Formula, Symmetry, Method, Mean atomic volume [Å^3/atom]
Lu₂AgP₂O, "C2/m, #12", r2SCAN, 17.7
YAu₅As, "P4/mmm, #123", PBEsol, 19.6